DFT results

Within EAM (force field), Ta3Mo(010) (space group P21/m) (9.2 Å slab) is found to have an E_surf of 2.1 J/m2. Within LDA, a zirconium dopant on a hafnium site in Hf2WCr3 (space group R-3m) (25% Zr doping) is found to have a N(E) within ~0.4 eV of E_F of 0.675 states/eV per atom. MgCu2SiS2Se2 (space group Fmm2) was studied in N12-SX, where its theoretical direct gap E_g,dir equals 2.563 eV. Cs2AgCl(001) (space group Cmcm) (9.8 Å slab) was studied in HISS, where its electron affinity equals 1.6 eV.